{"compound": "SiF2 adsorbed on Si-terminated PtSi(011) (axes b < a < c)", "method": "detailed balance with unit sticking on optB88-vdW//rev-vdW-DF2", "remark": "the same calculation in rev-vdW-DF2 missed its lab check on binding energies", "common logarithm of the desorption rate coefficient k_des in s⁻¹ at 200 °C": -2.3, "common logarithm of the desorption rate coefficient k_des in s⁻¹ at 300 °C": 1.0, "common logarithm of the desorption rate coefficient k_des in s⁻¹ at 400 °C": 3.3}
{"compound": "bare AlN (10-10) substrate", "system": "Al atom (bonded to 2 C and Cl, and to N of the surface) of intact adsorbed AlMe2Cl, 1.08 nm⁻² coverage", "method": "PBEsol ΔSCF on r2SCAN+rVV10 geometries", "remark": "not checked against measurements; at best metastable, as a reacted form is lower", "Al 2p3/2 core-level shift (CLS) referenced to Al coordinated by 2 C and Cl in the free AlMe2Cl molecule [eV]": -1.01}
{"compound": "β-Ga2O3", "space_group": "C2/m", "system": "Sb on Ga's site, charge 0, on the Ga site with 6 O at 1.94 to 2.07 Å, atom: O with 2 Ga at 1.82 Å and 1 Sb at 2.15 Å, 2.1 Å from the defect", "method": "PBEsol ΔSCF on r2SCAN geometries", "remark": "such values missed their lab check", "ΔEB(O 1s) relative to the same site in the perfect lattice [eV]": -0.47, "O 1s XPS chemical shift vs. the mean of all oxygen sites in the defect-free crystal [eV]": -0.36}
{"compound": "reaction Zn(Me-amd)* → Zn* + Me-amd* on Rh(111)", "system": "Me-amd: N,N'-dimethylacetamidinate", "method": "optB88-vdW//rev-vdW-DF2", "remark": "the same calculation in rev-vdW-DF2 missed its lab check", "ETS − EIS, with the adsorbed reactant as initial state [eV]": 0.00}
{"compound": "a-In-Zn-O (cation ratio In:Zn = 2:1)", "system": "Zn atom (bonded to 5 O; 3.97 Å from the defect) at an O vacancy (charge 0; the missing O was bonded to 3 In; nearest metals In at 1.6 Å, In at 2.0 Å, In at 2.3 Å, In at 3.6 Å and In at 3.6 Å)", "method": "r2SCAN", "remark": "such values missed their lab check; a learned potential made the glass; it may ionize in a larger cell", "QCC C_Q for Zn-67 [MHz]": 10.9, "η (EFG)": 0.36}
{"compound": "P21/c-Hf0.5Zr0.5O2", "system": "Hf16Zr16O64 SQS supercell, one configuration, matched to the polar phase's (011) plane at +2% biaxial strain, own lowest-energy orientation", "method": "r2SCAN+rVV10", "crystal density [g/cm3]": 8.388, "effective polar-mode frequency [cm⁻¹]": 333}
{"compound": "monoclinic ZrO2", "system": "zinc at an interstitial site", "method": "DD-RSH-CAM", "dNN(Zn–O) at q = +2 [Å]": 1.90, "dNN(Zn–O) at q = 0 [Å]": 1.90}
{"compound": "amorphous In-Ga-Zn oxide (In:Ga:Zn = 2:3:1)", "system": "O atom (neighbours Ga at 2.01 Å (which has 5 O), Ga at 2.02 Å (5 O), In at 2.10 Å (4 O), In at 2.25 Å (5 O); 3.41 Å from the defect) at an O vacancy (charge +1; the missing O was bonded to 1 In, 1 Ga and 1 Zn; nearest metals Ga at 1.7 Å, Zn at 2.0 Å, In at 2.1 Å, In at 3.2 Å and Zn at 3.5 Å)", "method": "HSE06 on r2SCAN geometries", "remark": "a learned potential made the glass; this form is never the stable one in HSE06", "s-like net spin within the atom's PAW radius [electrons]": 0.006, "l = 1 projected spin population in the atom's PAW augmentation sphere [electrons]": 0.048}
{"compound": "RuAl", "space_group": "Pm-3m", "system": "[001] shear on (110) at fixed hydrostatic p = 4 GPa, other σij relaxed, σ and ε taken with respect to the unsheared state at p", "method": "r2SCAN", "remark": "run without spin, though a magnetic state lies lower at the highest stress; past the first instability in r2SCAN", "shear stress based on instantaneous area at a shear strain γ of 21% [GPa]": 20.0, "shear stress based on instantaneous area at a shear strain γ of 24.5% [GPa]": 20.0, "shear stress based on instantaneous area at a shear strain γ of 28% [GPa]": 19.7, "shear stress based on instantaneous area at a shear strain γ of 31.5% [GPa]": 19.4}
{"compound": "Si-C cleavage by F⁻(aq) in Si(OH)3-CH2SiH3 (cluster model for SiC or SiCO)", "system": "2 extra explicit H2O, [etchant] = 1 M, associative pathway", "method": "DLPNO-CCSD(T)/CBS//B3LYP-D4 plus ωB97M-V/SMD solvation", "remark": "this method missed its lab check", "ΔG‡(25 °C, largest rise from reactants or any earlier minimum) [kJ mol⁻¹]": 115.1, "log10 of the pseudo-first-order Eyring rate constant per bond in s⁻¹ at 25 °C and 1 mol/L etchant": -7.4}
{"compound": "amorphous InGaZnO4 of low density (5.53 g/cm³)", "system": "O atom (neighbours Ga at 1.85 Å (which has 4 O), Zn at 1.93 Å (4 O), In at 2.11 Å (5 O), Zn at 2.41 Å (5 O)), defect-free, quenched sample 2, 1 eV broadening, energy scale calibrated to ZnO's measured peak", "method": "r2SCAN with half a core hole", "remark": "not checked against measurements; a learned potential made the glass", "O K-edge absorption cross section at the 1st of 2 peaks [Mb]": 1.03, "cross section at the 2nd of 2 maxima in the O K-edge NEXAFS [Mb]": 1.19}
{"compound": "amorphous HfO2 with 6.7 OH per nm²", "system": "surface O atom (bonded to Hf, and to Ta of the adsorbate; accepting an H bond from O; 0.1 Å below the adsorbate-free surface's top heavy atom) beside intact adsorbed TaCl5, coverage 0.84 per nm²", "method": "r2SCAN on r2SCAN+rVV10 geometries", "remark": "one small patch, and a learned potential made the glass; a bond of the surface opens", "initial-state Bader charge of O (no core hole) [e]": -1.19, "q_Bader(O) with the core hole (hole charge included) [e]": -0.75}
{"compound": "gas-phase dissociation IrCp(C2H4)(CO) → IrCp(CO) + C2H4", "method": "B2GP-PLYP-D3(BJ)//ωB97X-D3(BJ)", "remark": "not checked against measurements; a ground state's spin is unsure", "bond dissociation energy (BDE) at 0 K [eV]": 2.88}
{"compound": "amorphous 2:1:3 indium-gallium-zinc oxide", "system": "Zn atom (neighbours O at 1.87, 2.06 and 2.09 Å; H at 1.61 Å; nearest metal Zn at 2.70 Å; 1.61 Å from the defect) at interstitial H (charge -1; as H on metal; nearest metals Zn at 1.6 Å, Zn at 1.9 Å, Zn at 2.1 Å, Zn at 2.3 Å and Zn at 3.0 Å)", "method": "r2SCAN ΔSCF", "remark": "not checked against measurements; a learned potential made the glass; usually not the lowest form at this charge; without the cell's charged background, about 0.2 eV higher per unit of positive charge", "Zn 2p BE shift vs. mean Zn BE of the defect-free film [eV]": -0.07}
{"compound": "glassy HfSiO4", "system": "reaction Hf-O + H2 → Hf-H + H-O of one molecule with one Hf-O bond, single reaction site chosen for low ETS and low E_product, 1.94 Å bond, first shell of attacked Hf: 7 O, of leaving O: 2 Hf, θ(Hf–O–Hf) = 122°", "method": "rev-vdW-DF2 on r2SCAN+rVV10 geometries", "remark": "not checked against measurements; a learned potential made the glass; other bonds change too; the search is unsure in glasses with a metal", "reactant complex energy with respect to the isolated molecule and the empty glass [eV]": 0.41}
{"compound": "an O vacancy near the interface of amorphous SiO2 on monolayer MoS2", "system": "1.8 Å into the amorphous SiO2 from interface 1, at a site bonded to 2 Si", "method": "r2SCAN+rVV10", "remark": "one site in one model; shallow levels aren't counted; includes a wider rearrangement of the stack", "stable charge q (EF at the ML MoS2 VBM) [e]": 2, "equilibrium charge state (EF at the 1L-MoS2 CBM) [e]": 0.00}
{"compound": "the gas-phase reaction MoCl4(NH2) → MoCl3(NH2) + Cl", "method": "a collision-limit estimate on ωB97M-V//PBE0-D3(BJ)", "remark": "not checked against measurements", "upper-limit estimate of log10(k∞ / s⁻¹) at T = 200 °C": -7.4, "upper-limit estimate of log10(k∞ / s⁻¹) at T = 300 °C": -3.0, "upper-limit estimate of log10(k∞ / s⁻¹) at T = 400 °C": 0.1}
{"compound": "a-SiO2 with a surface OH coverage of 4.1 per nm²", "system": "reaction O-H* + HfI4 → O-HfI3* + HI at a full inhibitor layer of acetic acid (bound by AcOH + OH* → C2H3O2* + H2O; 3.4 per nm²), at a gas pressure of 10 Pa, in a 1.45 nm² simulation cell", "method": "transition-state theory on rev-vdW-DF2//r2SCAN+rVV10", "remark": "not checked against measurements; a higher saddle may lie on the way; an unconfirmed saddle; one patch of a glass that a learned potential made; the slab has a lower form; with estimated vibrations", "log10(net TOF / s⁻¹) at 150 °C, without competing reactions": 2.7, "log10(net TOF / s⁻¹) at 250 °C, without competing reactions": 2.3, "log10(net TOF / s⁻¹) at 350 °C, without competing reactions": 1.9}
{"compound": "F on O's site in amorphous In-Ga-Zn oxide (In:Ga:Zn = 1:2:1)", "system": "at an O site originally bonded to Zn at 1.93 Å, Zn at 1.94 Å, Zn at 2.01 Å, Ga at 2.02 Å, Fermi level at the conduction band minimum, against ½F2 and ½O2", "method": "r2SCAN", "remark": "a learned potential made the glass; not checked against measurements; one site in one model; in a larger cell the conduction band may take its electrons", "energy of formation for charge state -1 [eV]": 0.38}
{"compound": "single Cu adatom at an A step (with a square microfacet) of fcc Co(111)", "method": "r2SCAN+rVV10", "remark": "this method missed its lab check on barriers", "activation energy for adatom hopping on the upper terrace [eV]": 0.066, "Ea for hopping along the step foot [eV]": 0.337, "hopping barrier for interlayer transport down the step, measured from the upper-edge site [eV]": 0.703, "ES barrier for descent by hopping, E_saddle(step) − E_saddle(terrace) [eV]": 0.658, "step-edge exchange barrier for downward transport, referenced to the adatom at the upper edge [eV]": 0.476, "Ehrlich–Schwoebel barrier for exchange (step-descent saddle energy minus terrace saddle energy) [eV]": 0.431}
{"compound": "substitutional S on Ni sites at the NiAl(110)/O-terminated α-quartz SiO2(0001) coincidence interface", "system": "solute substitution for Ni at a distance of 0.3 Å from the interface plane, one solute per 1.74 nm², 15:8 surface-cell coincidence, 30° rotation, strain on SiO2 2.9% and 0.8%", "method": "r2SCAN", "remark": "not checked against measurements; an idealized interface, with no sites tried inside the SiO2; the partner has distorted; the solute relaxes over 1 Å off that site", "E_seg vs. substitutional solute in bulk NiAl (E_seg < 0: segregation favored) [eV]": -3.13}
{"compound": "the reaction HBr* → Br* + H* on N-terminated ε-TaN(10-11)", "method": "harmonic transition-state theory on rev-vdW-DF2", "remark": "this method missed its lab check on barriers; the saddle is mainly another motion than the bond's breaking", "log10 k_fwd (s⁻¹) at 200 °C": 11.6, "log10 k_fwd (s⁻¹) at 300 °C": 11.9, "log10 k_fwd (s⁻¹) at 400 °C": 12.0, "log10(k_rev/s⁻¹) at 300 °C, per site at unit coverages": -11.2, "log10 of the reaction probability per gas-surface collision at 300 °C": 0.0}
{"compound": "gas-phase reaction HfCpCl3 + Si(NH2)4 → Hf(NH2)Cl3 + Si(NH2)3(cyclo[CHCHCHCHCH])", "system": "second reactant: a molecular model of an amino group; surface modeled: silicon nitride", "method": "ωB97X-D3(BJ)", "length of the newly formed Hf–N bond in the first product [Å]": 2.00, "MBO(Hf–N) for the new bond in the first product": 1.21, "q_Hirshfeld(Hf) in product 1 [e]": 0.70, "length of the new silicon–carbon bond in the second reaction product [Å]": 1.91, "Si-C Mayer BO (bond formed, product 2)": 0.92, "Hirshfeld partial charge q(Si) in the second product [e]": 0.45}
{"compound": "Ga-doped, O-deficient tetragonal ZrO2 (P42/nmc) with Ga on 12.5% of cation sites and compensating vacancies on 3.12% of O sites", "system": "zero external stress, random alloy modelled by one Zr28Ga4O62 SQS", "method": "PBEsol", "remark": "the same calculation in r2SCAN+rVV10 missed its lab check; the polar phase is strongly distorted; the tetragonal cell is distorted, and is tetragonal only on average", "ΔE relative to the polar Pca2_1 phase [meV per formula unit]": -35.2}
{"compound": "breakup of surface-bound CH3CHC into surface-bound CH2CHC and H fragments on (021)-oriented, Si-terminated C49 TiSi2 (crystal axes chosen so that a < c < b)", "method": "harmonic transition-state theory on optB88-vdW//rev-vdW-DF2", "remark": "the same calculation in rev-vdW-DF2 missed its lab check on barriers", "log10 k_fwd (s⁻¹) at 200 °C": 4.1, "log10 k_fwd (s⁻¹) at 300 °C": 5.7, "log10 k_fwd (s⁻¹) at 400 °C": 6.7, "log10(k_rev/s⁻¹) at 300 °C, per site at unit coverages": 4.0}
{"compound": "bare Ru(0001)", "system": "reaction Ru(tmm)(CO)3 → Ru(tmm)(CO)3* (between the inhibitors; Ru(tmm)(CO)3 = tricarbonyl(trimethylenemethane)ruthenium) at a full inhibitor layer of butylamine (bound by BuNH2 → C4H10N* + ½ H2; 2.5 per nm²), 1.57 nm² cell, gas at 10 Pa", "method": "transition-state theory on r2SCAN+rVV10", "remark": "not checked against measurements; from a constrained structure, not a true saddle; the inhibitors move aside, over an unknown barrier; the top may be a constrained point on the way into the layer; with estimated vibrations", "log10 of the prefactor of the reaction from the adsorbed state in s⁻¹ at 250 °C": 12.8, "log10 of the rate constant from the adsorbed state in s⁻¹ at 250 °C": 4.8}
{"compound": "H2S on clean InP(110)", "system": "adsorbed as the whole molecule, 0.68 per square nanometre", "method": "r2SCAN+rVV10", "remark": "this method missed its lab check", "adsorbate binding energy Eb (more negative = stronger binding) [eV]": -0.89}
{"compound": "bixbyite Sc2O3", "system": "silicon at an interstitial site", "method": "r2SCAN with HSE06 band edges", "remark": "a lower state may be missing; the host's gap may be too narrow", "(+2/0) transition level above the valence band [eV]": 4.46, "(+2/0) transition level below the conduction band [eV]": 1.24}
{"compound": "Σ3(11-1)/(-1-15)[1-10] asymmetric tilt boundary of body-centered cubic niobium", "method": "RPBE", "remark": "not checked against measurements; the work of separation may be too high", "work of separation [J m⁻²]": 3.98}
{"compound": "hydroxylated α-Al2O3(0001) (15.3 bridging OH/nm²)", "system": "surface O atom (bonded to H and 2 Al, and to Ti of the adsorbate; donating 2 H bonds to O; level with the adsorbate-free surface's top heavy atom; one of 3 alike) beside intact adsorbed TiI4, 0.73 nm⁻² coverage", "method": "HSE06 ΔSCF on r2SCAN+rVV10 geometries", "remark": "its lab check passed, but had no case like this", "EB(O 1s) (adsorbate-free surface E_vac = 0, calibrated to one experimental line) [eV]": 535.93, "XPS chemical shift of O 1s from the substrate component [eV]": 1.77}
{"compound": "β-Si3N4(0001) with 6.0 NH2 and 6.0 NH per nm²", "system": "surface N atom (bonded to 2 H and Si, and to Al of the adsorbate; donating an H bond to N; level with the adsorbate-free surface's top heavy atom; one of 2 alike) beside the adsorbed product of the step N-H* + AlCl3 → N-AlCl2* + HCl, coverage 0.67 per nm²", "method": "r2SCAN+rVV10", "remark": "the product may have lower forms", "d(N–H) [Å]": 1.02, "d(N–Si) [Å]": 1.79, "d(N–Al_ads) [Å]": 2.18, "hydrogen-bond distance from the donated H to the N acceptor [Å]": 2.21}
{"compound": "reaction Al(acac)I2* → Al(acac)I* + I* on Al-terminated θ-CuAl2(001)", "system": "acac: acetylacetonate", "method": "rev-vdW-DF2", "TS Al···I distance (bond cleavage) [Å]": 4.15, "magnitude of the imaginary frequency at the transition state in the rigid-slab approximation [cm⁻¹]": 13, "transition-state net Bader charge of the adsorbate [e]": -2.26, "ZPVE correction to the forward barrier height [eV]": 0.00}